DFT results

At the PET-OMat-S (machine-learned potential) level, Ge2Se5 (C2/m, No. 12) shows a lowest zone-centre optic mode frequency (negative when imaginary) of -40.31 cm-1.
According to SG4, Cd2GeP4Sn (P1, No. 1) has a total energy with respect to the I-4-ordered phase of 48.26 meV per atom.
At the MACE-MPA-0 (machine-learned potential) level, CoCu3Ni (Cm, No. 8) (+5.4% shear, axes [001] and [010]) shows a total energy per atom referenced to zero strain of 9.969 meV per atom and a σ_shear of 5.077 GPa.
At the HSE level, AgCsS3 (C2/c, No. 15) (-1% biaxial strain parallel to (001)) shows a d_max from Ag to its first coordination shell of 2.369 angstrom and an ε_zz (z normal to the (001) plane) of 0.615 %.
According to OFR2, CoAu3Ta4 (P-3m1) (remark: doubtful: it includes the strain energy of another functional's geometry) has a formation energy from the elements of 0.43 eV per atom.
According to MACE-MPA-0 (machine-learned potential), AsGa5Sb4 (I-4, No. 82) (+0.75% biaxial strain parallel to (110)) has a mean atomic volume of 28.8 Å³ per atom.
At the HSE12s level, Gd2BiO2 (I4/mmm) (-1% biaxial strain in the (001) plane) shows a mean atomic volume of 20.6 Å³ per atom.
At the GGA-PBEsol level, FeHfMg4 (F-43m, No. 216) (remark: not the ground state) shows a formation energy from the elements of 0.51 eV per atom.